* gaseous NHiPr, name: isopropylaminyl radical: binary-encounter-Bethe (BEB) theory on G0W0 levels//ωB97X-D3(BJ) (remark: not checked against measurements) total ionisation cross section σ$_{ion}$ for 12 eV electrons 0.199 Å², total ionisation cross section σ$_{ion}$ for 15 eV electrons 1.08 Å², total ionisation cross section σ$_{ion}$ for 20 eV electrons 3.48 Å², total ionisation cross section σ$_{ion}$ for 30 eV electrons 7.14 Å², total ionisation cross section σ$_{ion}$ for 50 eV electrons 10.2 Å², total ionisation cross section σ$_{ion}$ for 70 eV electrons 10.9 Å²
* amorphous In-Zn oxide (In:Zn = 1:1), O atom (bonded to 3 In and 1 Zn; to 2 In and 2 Zn without the defect; 2.68 Å from the defect) at an O vacancy with one H 2.2 Å away (charge -1; as H on metal; the missing O was bonded to 2 In and 1 Zn; the metals nearest to the vacant site are In at 1.6 Å, In at 1.8 Å, Zn at 2.3 Å, In at 3.2 Å and In at 3.3 Å): r2SCAN (remark: such values missed their lab check; a learned potential made the glass; the structure isn't a minimum in HSE06; it may ionize in a larger cell; metals trap two of the electrons, and in HSE06 such forms are almost never as stable as charge +1) ¹⁷O C_Q 2.46 MHz, quadrupolar asymmetry parameter η$_Q$ 0.63
* alpha-Al$_2$O$_3$ (space group R$\bar{3}$c), Ni substituting for Al (Ni$_\text{Al}$), charge -2, spin 1/2, about C1 symmetry, nucleus: O with 3 Al at 1.77 to 1.87 Å and 1 Ni at 2.00 Å, 2.0 Å from the atom with the most spin: HSE06 PAW-sphere p spin population of the atom 0.003 electrons
* HfC (space group Fm$\bar{3}$m), Fe solute, chemical-potential range limited by precipitation of the pure elements or by vacancies forming spontaneously, without other compounds as competing phases: RPBE on r2SCAN geometries (remark: the same calculation in r2SCAN missed its lab check; this route is in doubt) activation energy for Hf-vacancy-mediated diffusion at equilibrium under Hf-rich conditions, referenced to the most stable site 10.09 eV, C-rich equilibrium activation enthalpy of diffusion via V_Hf, with its most stable site as the zero of energy 8.97 eV
* lone Al adatom on an Ag-doped Al(111) surface (1/4 of top-layer sites substituted): transition-state theory on RPBE with r2SCAN+rVV10's prefactor (remark: not checked against measurements; the added element's arrangement is assumed) rate constant k$_{hop}$(25 °C) per path, easiest direction 2.4e+08 s⁻¹, rate constant k$_{hop}$(100 °C) per path, easiest direction 1.8e+09 s⁻¹, rate constant k$_{hop}$(250 °C) per path, easiest direction 1.7e+10 s⁻¹, rate constant k$_{hop}$(400 °C) per path, easiest direction 5.9e+10 s⁻¹
* Ta(CH$_3$)$_3$Cl$_2$ + N$_2$H$_4$ → Ta(NH$_2$NH)(CH$_3$)$_2$Cl$_2$ + CH$_4$ (gas-phase protonolysis): ωB97M-V//ωB97X-D3(BJ) (remark: this method missed its lab check on activation energies) activation enthalpy at 298 K relative to the separated reactants on the singlet surface 17.0 kJ/mol
* alpha-quartz SiO2 (space group P3221), Zr on Si's site next to interstitial F, charge 0, spin 1/2, about C1 symmetry, nucleus: O with 2 Si at 1.61 Å, 2.42 Å from the atom with the most spin: HSE06 isotropic ¹⁷O hyperfine constant A$_{iso}$ -6.72 MHz, electron–nuclear dipolar coupling constant T for ¹⁷O (A∥ = A$_{iso}$ + 2T) -8.30 MHz, ¹⁷O quadrupolar coupling constant C$_Q$ -4.41 MHz, electric field gradient asymmetry parameter 0.32, net spin within the atom's Voronoi cell 0.042 electrons, local s-channel spin population (PAW-sphere projection) 0.001 electrons
* amorphous Ga-Zn oxide (Ga:Zn = 1:1), O vacancy holding one H (charge 0; as H on metal; the missing O was bonded to 2 Ga and 2 Zn; nearest metals Ga at 1.7 Å, Ga at 1.9 Å, Zn at 2.2 Å, Zn at 2.4 Å and Zn at 3.5 Å): HSE06 (remark: not checked against measurements; a learned potential made the glass) E(q) − [E(q+1) + E(q−1)]/2 (positive means charge state q is never stable) 0.59 eV
* one O atom on free-standing graphene with a four-atom hole (one C and its three neighbours) whose 6 rim atoms each carry one H: HSE06-D3(BJ) on r2SCAN+rVV10 geometries (remark: r2SCAN+rVV10 missed the one such barrier measured; only between two bound sites, not for getting free; partly strain, at r2SCAN+rVV10's lattice constant) sheet-crossing barrier E$_b$ referenced to the landing site 3.10 eV
* Si–N scission of a water-solvated silicon nitride cluster (Si(NHSiH$_3$)$_2$(NH$_2$)-NHSiH$_3$) by H$_3$PO$_4$ in combination with the H$_3$O⁺ cation, 3 additional explicit water molecules, 1 M preassociated etchant, associative pathway: ωB97M-V/SMD//B3LYP-D4 (remark: this method missed its lab check; ωB97M-V's Si-N barriers are far below those from measured etch rates) largest free energy barrier at 25 °C measured from the reactants or any preceding minimum 39.5 kJ/mol, common logarithm of the transition-state theory (TST) rate per bond per second with 1 molar pre-associated etchant at 25 °C 5.9
* otherwise H-terminated diamond (111) surface, reaction PH3(g) → PH2* + H* (dissociative adsorption) at two neighbouring top atoms (bare C and bare C), in-plane supercell area 0.88 nm²: r2SCAN+rVV10 interatomic distance of the newly created P-C bond in the reaction product 1.94 Å, interatomic distance of the newly created H-C bond in the reaction product 1.10 Å
* Ti$_2$AlC (space group P6$_3$/mmc), vacancy-assisted Fe migration, on the Al sublattice, in a pair with one Al vacancy: RPBE on r2SCAN geometries (remark: not checked against measurements) solute–vacancy binding energy (positive = attractive) 0.12 eV